formula & space group & system & method & remark & highest phonon wavenumber at q = 0 (without LO–TO splitting) [cm⁻¹] \\
\hline
Yb2FeH6 & Fm-3m & - & PET-OMat-S (machine-learned potential) & without LO-TO splitting & 1423 \\
CoRu$_7$ & Fm$\bar{3}$m, no. 225 & - & SevenNet-l3i5 (machine-learned potential) & without LO-TO splitting & 241 \\
PdPt$_5$Nb$_4$ & P4/mmm, no. 123 & - & GGA-PBEsol & without LO-TO splitting & 238 \\
ZnPtLa$_2$Mg$_4$ & Amm2, no. 38 & - & GGA-PBEsol & without LO-TO splitting & 257 \\
BiCoRh$_2$ & I4/mmm, no. 139 & - & HSE06 hybrid DFT & doubtful: it relaxed to a cell whose proportions differ from the given one's by over 8%; without LO-TO splitting & 192 \\
C$_6$H$_2$Br$_2$N$_2$O & P2$_1$2$_1$2$_1$, no. 19 & at 4 GPa & PET-OMat-S+D3(BJ) (machine-learned potential) & without LO-TO splitting & 3194 \\
Mn$_4$TaTi & P$\bar{3}$m1, no. 164 & - & GGA-PBEsol & without LO-TO splitting & 353 \\
Cu$_6$CaGe$_2$ & P4/mmm, no. 123 & - & GGA-PBEsol & without LO-TO splitting & 260 \\
Cr2Ir & C2/m & - & PET-OMat-S (machine-learned potential) & without LO-TO splitting & 298 \\
Na2NiPbO4 & P2/m & - & CHGNet 0.3.0 (machine-learned potential) & without LO-TO splitting & 463 \\
PtSn$_2$HfSe$_8$ & P2/m, no. 10 & - & PET-OMat-S+D3(BJ) (machine-learned potential) & without LO-TO splitting & 229 \\
Ti4MoWNi2 & P4/mmm & - & SevenNet-l3i5 (machine-learned potential) & without LO-TO splitting & 265 \\
HgTl4P4Te & R3m & - & DFT-LDA & without LO-TO splitting & 309 \\
Sb$_4$SSe$_5$ & C2/m, no. 12 & - & PET-OMat-S (machine-learned potential) & without LO-TO splitting & 210 \\
WScO$_4$ & Cmmm, no. 65 & - & GGA-PBEsol & without LO-TO splitting & 817 \\
NiPdHf$_2$Si$_4$ & Pm, no. 6 & - & PET-OMat-S (machine-learned potential) & without LO-TO splitting & 361 \\
NiPd$_4$RuSi$_3$ & Amm2, no. 38 & - & GGA-PBEsol & without LO-TO splitting & 390 \\
FeCo2Te4 & C2/m & - & PET-OMat-S (machine-learned potential) & without LO-TO splitting & 219 \\
C$_8$H$_{20}$AsLiO$_4$ & C2/c, no. 15 & at 12 GPa & rVV10 & without LO-TO splitting & 3147 \\
Pb$_5$Se$_5$Te & C2/m, no. 12 & - & GFN1-xTB (tight binding) & without LO-TO splitting & 175 \\
In$_3$S$_4$ & P$\bar{4}$3m, no. 215 & - & PET-OMat-S (machine-learned potential) & without LO-TO splitting & 251 \\
ReCu$_4$Te$_3$Se & Cm, no. 8 & - & MACE-MPA-0 (machine-learned potential) & without LO-TO splitting & 217 \\
Ga$_2$Ru$_3$Ti$_5$ & P3m1, no. 156 & - & PET-OMat-S (machine-learned potential) & without LO-TO splitting & 289 \\
Ni$_3$Fe$_2$Mn$_5$ & P4/mmm, no. 123 & - & MEAM (force field) & without LO-TO splitting & 302 \\